We ran HSE06 on r2SCAN geometries on an In atom (bonded to 4 O; 3.97 Å from the defect) at an O vacancy holding one H (charge +1; as H on metal; the missing O was bonded to 2 Ga and 1 Zn; nearest metals Ga at 1.8 Å, Ga at 2.1 Å, Zn at 2.7 Å, In at 3.6 Å and In at 3.9 Å) in a-InGaZnO$_{4}$ (low density, 5.24 g/cc) (remark: such values missed their lab check, which had only other elements; a learned potential made the glass) and found that its C_Q(¹¹⁵In) is 298 MHz.